First-principles data

HfWMo2N4 (P2/m) (+1.5% biaxial strain in the (100) plane, other dimensions held) was studied in SevenNet-l3i5 (machine-learned potential), where its ΔE vs. the undeformed cell equals 10.68 meV/atom and its mean biaxial stress (tension positive) equals 10.51 GPa.
Within DFT-PBE, Al2InP3 (Pmm2) (-2.4% biaxial strain in the (010) plane) is found to have a ΔE vs. the undeformed cell of 12.57 meV/atom and a mean biaxial stress (tension positive) of -3.750 GPa.
Within PW91, Ti2LaKO6 (Amm2) (+1% biaxial strain in the (001) plane) is found to have a ΔE vs. the undeformed cell of 2.570 meV/atom and a mean biaxial stress (tension positive) of 3.322 GPa.
Within DFT-PBE, ordered Ta0.25Nb0.75N (Pmm2) (-3% uniaxial strain along [010]) is found to have a ΔE vs. the undeformed cell of 21.37 meV/atom and a uniaxial normal stress (compression negative) of -21.08 GPa.
Hf3Ti3N4O6 (Cm) (+1.2% biaxial strain in the (001) plane) was studied in SevenNet-l3i5+D3(BJ) (machine-learned potential), where its ΔE vs. the undeformed cell equals 4.093 meV/atom and its mean biaxial stress (tension positive) equals 4.240 GPa.
zinc-blende CdTe (F-43m) (-1.5% biaxial strain in the (001) plane) was studied in PET-OMAD-S (machine-learned potential), where its ΔE vs. the undeformed cell equals 1.953 meV/atom and its mean biaxial stress (tension positive) equals -0.603 GPa.
An ultrathin sheet of Tl4O3 (+1% biaxial strain in its plane) was studied in PET-MAD-S 1.6 (machine-learned potential), where its ΔE vs. the undeformed cell equals 0.616 meV/atom and its average in-plane stress (tensile positive) equals 0.506 N/m.
Within Stillinger-Weber (force field), ordered Zn0.5Hg0.5S (P-4m2) (+0.75% uniaxial strain along [100]) is found to have a ΔE vs. the undeformed cell of 0.332 meV/atom and a uniaxial normal stress (compression negative) of 0.638 GPa.
Ba2SrTi3O9 (P3m1) (-1% uniaxial strain along [1-100]) was studied in rigid-ion Morse (force field) (remark: doubtful), where its ΔE vs. the undeformed cell equals 0.961 meV/atom and its uniaxial normal stress (compression negative) equals -2.408 GPa.
zinc-blende GaAs (F-43m) (+2% uniaxial strain along [111], other dimensions held) was studied in MACE-MPA-0 (machine-learned potential), where its ΔE vs. the undeformed cell equals 3.557 meV/atom and its uniaxial normal stress (compression negative) equals 2.357 GPa.
Sn7MgO8 (I4mm) (+5.4% shear strain between [100] and [001]) was studied in PBE+D3(BJ), where its ΔE vs. the undeformed cell equals 2.873 meV/atom and its shear stress equals 0.975 GPa.
NiO (P4_2/mmc) (-2% uniaxial strain along [100]) was studied in rigid-ion Morse (force field), where its ΔE vs. the undeformed cell equals 4.029 meV/atom and its uniaxial normal stress (compression negative) equals -5.555 GPa.
Within DFT-PBEsol, Sn6SSe3Te2 (C2/m) (-1.2% biaxial strain in the (001) plane) is found to have a ΔE vs. the undeformed cell of 2.204 meV/atom and a mean biaxial stress (tension positive) of -1.086 GPa.
Al2Ni7Ge2 (P-6m2) (-2.25% biaxial strain in the (0001) plane) was studied in MACE-MPA-0 (machine-learned potential), where its ΔE vs. the undeformed cell equals 16.09 meV/atom and its mean biaxial stress (tension positive) equals -9.542 GPa.
cubic perovskite RbZnF3 (Pm-3m) (+2.25% shear strain between [110] and [001]) was studied in DFT-PBE, where its ΔE vs. the undeformed cell equals 0.866 meV/atom and its shear stress equals 0.832 GPa.
Within DFT-PBE, WTiO5 (Amm2) (+4.5% uniaxial strain along [001]) is found to have a ΔE vs. the undeformed cell of 13.86 meV/atom and a uniaxial normal stress (compression negative) of 6.816 GPa.